| crystal | space group | system | functional | remark | result |
|---|---|---|---|---|---|
| Al4Ba4NOP4 | Cmmm, #65 | - | r²SCAN | - | volume per atom 24.5 Å3/atom |
| Pt4SSe7 | P3m1, #156 | Sb replacing Pt (site 4 of 4), 1 in 12 | r2SCAN+D3(BJ) | - | energy of substitution 0.95 eV |
| MgRh2Si2Zn3 | P3m1, #156 | - | BEEF-vdW | - | average DOS within approximately ±0.4 eV of the Fermi level 0.218 states/eV per atom |
| HfS2Te2V | - | 2D slab | r²SCAN | - | work function Φ 5.39 eV |
| AlC2Nb2W | P3m1, #156 | - | TM | - | average DOS within approximately ±0.4 eV of the Fermi level 0.424 states/eV per atom |
| O6Ta2V | P-31m, #162 | neutral H interstitial defect, 27-atom cell, from the pure elements | BLYP | doubtful: it includes the strain energy of another functional's geometry | formation energy 0.88 eV |
| GaIn3Se4 | P3m1, #156 | Zn replacing Ga, 1 in 4 | rev-vdW-DF2 | doubtful: the moment doesn't fit the electron count, so bands are partly filled on this k-mesh | net μ_spin per cell 0.552 μ_B; maximum atom-resolved spin moment 0.029 μ_B |
| Be2Zn2Te3Se | Pm | - | PBEsol | - | average electronic part of the relative permittivity 7.870; zero-frequency electronic refractive index (directional average) 2.805 |
| Co4Fe4Ni5 | I4/m, #87 | neutral Fe vacancy defect, 26-atom cell | HSE06 | - | average DOS within approximately ±0.4 eV of the Fermi level 0.265 states/eV per atom; spin polarisation of the electronic states near the Fermi level -18.20 %; net μ_spin per cell 44.88 μ_B; maximum atom-resolved spin moment 3.390 μ_B |
| Al2Cu3InY3 | Amm2, #38 | - | r²SCAN | doubtful: the reference from which the result counts may be unsound | mixing energy relative to YCuIn and YCuAl in the P-62m structure 2.951 meV/atom |
| SnTiZr(001) surface | P4/nmm, #129 | 7.7 Å film | r²SCAN | - | specific surface energy 1.25 J/m^2 |
| CrNi5Zn4(110) surface | P4/mmm, #123 | 5.5 Å film | HSE06 | doubtful: it includes the strain energy of another functional's geometry | specific surface energy 1.09 J/m^2 |
| CrPd4 | I4/m | (110) surface, 12.9 Å film | MACE-MPA-0 (machine-learned potential) | not the ground state | specific surface energy 1.72 J/m^2 |
| Hf2ZrSnSe8 | P2/m | Sb substituting for Se (site 3 of 4), 1 in 16 | r2SCAN+D3(BJ) | - | computed E_gap (HOMO-LUMO) 0.000 eV |
| BaO9Sr2Ti3 | P4/mmm, #123 | N replacing O (site 4 of 4), 11.1% N | PBEsol | - | net μ_spin per cell 1 μ_B; maximum atom-resolved spin moment 0.281 μ_B |
| V2Ir3Zn | P4/mmm | - | SOGGA | - | average DOS within approximately ±0.4 eV of the Fermi level 0.843 states/eV per atom |
| Co5Si | P4/mmm, #123 | - | LDA | - | average DOS within approximately ±0.2 eV of the Fermi level 1.058 states/eV per atom; spin polarisation of the electronic states near the Fermi level -57.15 %; maximum atom-resolved spin moment 1.617 μ_B |
| Pb5SSe2Te2 | Immm | neutral Se vacancy, 30-atom cell, from the pure elements | rev-vdW-DF2 | doubtful: it includes the strain energy of another functional's geometry | formation energy 2.40 eV |
| anti-ReO3 Cu3N | - | F replacing N, 1 in 8 | PBEsol | doubtful: two programs disagree under PBEsol | energy of substitution -1.60 eV |
| GaTiZn | - | (11-20)-cut slab, about 8 Å thick | vdW-DF-cx | - | average DOS within approximately ±0.2 eV of the Fermi level 0.705 states/eV per atom |
| HfN7Nb2Zr4 | Cm, #8 | neutral N vacancy defect (site 4 of 7), 42-atom cell, from the pure elements | HSE06 | doubtful: it includes the strain energy of another functional's geometry | formation energy 2.14 eV |
| AlHf4P(101) surface | P4/mcc, #124 | 4.1 Å film | r²SCAN | - | average nearest-neighbour interatomic distance 2.696 Å; film thickness measured between the outermost atomic centers 2.619 Å; minimum distance between any two atoms 2.633 Å |
| CoHfInPd | F-43m, #216 | Cu replacing Pd, 1 in 8 | r²SCAN | doubtful: it includes the strain energy of another functional's geometry | energy of substitution 1.26 eV |
| Au4Ba2MgSi3 | P-4m2, #115 | - | HSE06 | - | average DOS within approximately ±0.4 eV of the Fermi level 0.334 states/eV per atom |
| Co2Mn(010) surface | Cmcm, #63 | 6.3 Å film | r²SCAN | doubtful: it includes the strain energy of another functional's geometry | specific surface energy 2.04 J/m^2 |
| Ni7Pd3 | P-6m2, #187 | - | EAM (force field) | - | B_0 137 GPa |
| Ge2Hf | P3_212, #153 | Zr replacing Hf, 1 in 9 | PBEsol | - | energy of substitution -0.27 eV |
| NbTiZn2 | P4/mmm, #123 | neutral H interstitial defect, 32-atom cell, from the pure elements | r2SCAN+SOC | doubtful: it includes the strain energy of another functional's geometry | formation energy -0.34 eV |
| FePtPd6Ni8 | Cmmm | - | r²SCAN | - | volume per atom 12.8 Å3/atom |
| AlAsGa2InP3 | Pm, #6 | - | HSE06 | - | mean interatomic distance between gallium and its 4 nearest neighbouring atoms 2.414 Å; mean interatomic distance between aluminum and its 4 nearest neighbouring atoms 2.393 Å |
| La3Ru2Zn9 | C2/m, #12 | Ca replacing La (17-fold site), 1 in 6 | PBEsol+DMFT | - | largest long-lived d-shell local moment in the paramagnetic state 0.116 μ_B; highest instantaneous on-site magnetic moment of the d electrons 1.397 μ_B |
| Pt3Ag2 | R-3m | (10-11) surface, 9.6 Å film | HSE06 | doubtful: it includes the strain energy of another functional's geometry | specific surface energy 1.54 J/m^2 |